Compound	Space group	Case	Theory	Total magnetic moment per atom [μB per atom]
RbFeF4	Pmmn	-	PBE+U	0.00
intermetallic MnAg₂Sn	Fm3̄m	lattice fixed to that of MnRh₂Sn	DFT-PBEsol	0.95